First-principles data

Crystal  System  Theory  Remark  Result
non-crystalline SiO$_2$  reaction Si-O + NH3 → Si-NH2 + H-O of one molecule with one Si-O bond, at the bond giving the lowest saddle point located  r2SCAN on r2SCAN+rVV10 geometries  barely checked against measurements; a learned potential made the glass; probably about 0.2 eV too low, to judge by coupled cluster on molecules  activation barrier (from the molecule's lowest state beside the bond) 0.53 eV
Si(111):H (1 H per top Si)  etch step (*Si)3SiH + I(g) → (*Si)3Si• + HI(g) (I• taking H), 1.15 nm² surface cell  HSE06-D3(BJ)//r2SCAN+rVV10 with a ωB97M-V cluster correction  r2SCAN+rVV10 missed its lab check on barriers; semilocal DFT tends to lower or remove radicals' barriers; the saddle may be that of another motion  activation barrier (from the adsorbed state) 0.31 eV; overall barrier (largest rise from any state to a later one, desorption included) 0.53 eV
Cl-passivated Si(001)-(2×1)  reaction GeH4(g) + Cl* → H* + GeH3Cl(g) (exchange with a surface group; the two bonds swap partners) at a surface Ge atom next to Ge, 2.36 nm² surface cell  HSE06-D3(BJ)//r2SCAN+rVV10  not checked against measurements  activation barrier (from the adsorbed state) 1.39 eV; transition-state energy (relative to the separated reactants) 1.20 eV; reverse barrier (from the adsorbed products) 1.22 eV; overall barrier (largest rise from any state to a later one, desorption included) 1.39 eV